## NiTi2S4 in P2/m
r2SCAN results
largest atomic moment: 0.96 μB
magnetisation: 0.03 T
size of the spin polarisation at Fermi level: 49 %

## Y2Te3 in R-3m
HSE06+D3 results
formation energy: -1.6 eV/atom